First-principles data

2H-SnS2 (space group P-3m1) by PBE+D3(BJ) => unit-cell edge length a 3.669 Å, c-axis lattice parameter 5.806 Å; vs experimental value: a = 3.65, c = 5.89 Å (CdI2 type)
ordered Sn0.25Si0.75O2 (space group Cmmm), neutral O-site vacancy (next to 1 O, 2 Si and 1 Sn), relative to the pure elements, supercell of 24 atoms by r2SCAN => defect formation energy 4.2 eV
MnZnBr4 (space group P2/m), sheet, 2 layers by HSE06 => EA 3.5 eV
ordered SnS0.5Se0.5 (space group R-3m), (11-20) surface plane, t_film = 8.4 Å by PBE => mean nearest-neighbour (NN) spacing 2.694 Å, distance between the top and bottom atomic planes of the slab 6.622 Å, shortest interatomic distance 2.653 Å
TiGeO4 (space group Cmmm) by r2SCAN => formation enthalpy -2.6 eV per atom
orthorhombic Ti3Sn by r2SCAN+rVV10 => mean density of states in a window of roughly ±0.2 eV centred on E_F 0.842 states/eV per atom
Cs2AgYCl6 (space group I4/mmm), Te substituting for Cl, 1 in 18 by HSE06@PBE => calculated maximum bandgap in the neighbourhood of the Fermi energy 2.596 eV, calculated ε(lowest unoccupied) − ε(highest occupied) 1.083 eV, net spin magnetic moment per cell 1 μB, largest on-site spin moment 0.336 μB
VWCo2Si2 (space group Pmc2_1), Ni dopant on a Co site (12-fold site), doped with 25% nickel by PBE => mean density of states in a window of roughly ±0.4 eV centred on E_F 0.754 states/eV per atom
PtPdSi2 (space group Pmn21) by rev-vdW-DF2 => formation enthalpy -0.6 eV per atom
rutile MoO2 (space group P42/mnm), (100) surface, 7.0 Å film by PBE => mean nearest-neighbour (NN) spacing 1.944 Å, distance between the top and bottom atomic planes of the slab 6.653 Å, shortest interatomic distance 1.920 Å
WSeS (tungsten sulfoselenide) (space group P-6m2), Cl dopant on a S site, 1/8 substitution by PET-MAD-S 1.6+D3(BJ) (machine-learned potential) => energy of substitution 0.8 eV
ordered InGaSb0.75As0.25Bi (space group R3m) by PBE+D3 (remark: doubtful: it includes the strain energy of another functional's geometry) => formation enthalpy 0.0 eV per atom
TiNb2TaC4 (space group P2/m), neutral Ta-site vacancy, 32-site supercell by r2SCAN => mean radial shift ⟨Δr⟩ of the defect's first neighbours (negative if inward) 0.059 Å, largest host-atom relaxation distance 0.095 Å
In5Ga3P4Sb4 (space group Pm) by PBEsol => mean In–neighbor distance (4 nearest neighbors) 2.655 Å, mean Ga–neighbor distance (4 nearest neighbors) 2.570 Å
NbWSe4 (space group P-6m2), neutral Se antisite on the W site, 24-atom supercell at -2.4% equibiaxial strain parallel to (0001), pure elements as reservoirs by PET-OMat-S (machine-learned potential) (remark: doubtful: it includes the strain energy of another functional's geometry) => defect formation energy 4.6 eV
CoNiSi2 (space group P2_1), (001) surface plane, t_film = 13.3 Å by PBEsol => mean density of states in a window of roughly ±0.2 eV centred on E_F 0.480 states/eV per atom
MoSTe, neutral Te-site vacancy in a sheet, in-plane strain ε_xx = ε_yy = +1%, 36 atoms per cell, elemental reference states by PBE (remark: doubtful) => defect formation energy 1.9 eV
TaGa2Al, (100) thin film, approximately 8 Å thick by PBE => E_vac − E_F 4.2 eV
ordered Ge0.25Si0.75O2 (space group P2/m), neutral Si antisite on the Ge site, relative to the pure elements, supercell of 48 atoms by PBEsol => defect formation energy -3.2 eV
MoSeTe (space group P-3m1), 2D slab, number of layers: 1 by PBE0@PBE => calculated electronic band gap 2.5 eV
RuNiAl2 (space group P4/mmm), (110) surface, 6.3 Å film by PBEsol => E_vac − E_F 4.9 eV
CoIr2 (space group C2/c), (001) surface plane, t_film = 8.6 Å by PBEsol => E_vac − E_F 5.5 eV
BaCu2S2 (space group I4/mmm), (100) surface, 3.9 Å film by rev-vdW-DF2 (remark: doubtful: it includes the strain energy of another functional's geometry) => γ_surf 0.8 J m-2
ordered In0.5Al0.125Ga0.375P0.5As0.5 (space group P1) by PBEsol => direction-averaged hole mass m_h (harmonic mean) 0.104 m₀, excess enthalpy over a mechanical mixture of I212121 InGaPAs and I212121 InAlPAs 0.563 meV/atom